[r2SCAN meta-GGA] Cu1 N3 Zr2 (Pnma, orthorhombic): volume = 13.2 Å³ per atom
[r2SCAN+rVV10] Cu4 Sn1 Te4 (C2/m, monoclinic): volume = 25.0 Å³ per atom
[r2SCAN meta-GGA] Ca5 P4 V1 (P21/m, monoclinic): volume = 23.1 Å³ per atom
[r2SCAN+rVV10] Bi2Se (P-3m1): volume = 31.7 Å³ per atom
[r2SCAN meta-GGA] ScGa3N4 (Cmc21): volume = 11.6 Å³ per atom
[r2SCAN+rVV10] Nb2 Se5 Ta1 (C2221, orthorhombic): volume = 21.2 Å³ per atom
[r2SCAN meta-GGA] Y2MnNi (Pmc21): volume = 22.2 Å³ per atom
[r2SCAN+U+rVV10] Mn3 O16 Si6 (P-1, triclinic): volume = 12.4 Å³ per atom
[r2SCAN+U] La2 O5 V1 (I41/amd, tetragonal): volume = 18.1 Å³ per atom
[r2SCAN meta-GGA] Mg2 N1 Nb1 O5 Ti1 (P1, triclinic): volume = 10.7 Å³ per atom
[r2SCAN+D4] S53 W26 (P1, triclinic): volume = 19.1 Å³ per atom
[r2SCAN+rVV10] Cr1 Cu4 Se5 (P-3m1, trigonal): volume = 19.9 Å³ per atom
[HSE06 hybrid DFT] W4ON5 (Cm): volume = 11.0 Å³ per atom
[r2SCAN meta-GGA] Fe1 Ti2 W7 (P4/mmm, tetragonal): volume = 15.5 Å³ per atom
[r2SCAN+rVV10] Co1 Ni2 P1 Zr1 (I4/mmm, tetragonal): volume = 13.0 Å³ per atom
[r2SCAN+rVV10] Ag2 Bi1 Ge1 O5 (P-3, trigonal): volume = 13.9 Å³ per atom
[r2SCAN meta-GGA] Mn1 Mo1 Ti2 (Fm-3m, cubic), treated as non-magnetic: volume = 14.4 Å³ per atom
[r2SCAN meta-GGA] MnCuP (Pnma): volume = 13.4 Å³ per atom
[HSE06 hybrid DFT] Cl1 N1 Zn2 (Pna21, orthorhombic): volume = 17.5 Å³ per atom
[r2SCAN meta-GGA] Mg2 Pd1 Pt1 (P4/mmm, tetragonal): volume = 15.5 Å³ per atom
[r2SCAN+rVV10] Cu1 Ge1 Lu1 (P63mc, hexagonal), treated as non-magnetic: volume = 17.4 Å³ per atom
[r2SCAN meta-GGA] Mn6Sn (C2/m): volume = 15.8 Å³ per atom
[r2SCAN meta-GGA] Fe1 Mn1 Mo1 (P4122, tetragonal): volume = 13.2 Å³ per atom
[rev-vdW-DF2] PdSiS3 (Pbam): volume = 21.1 Å³ per atom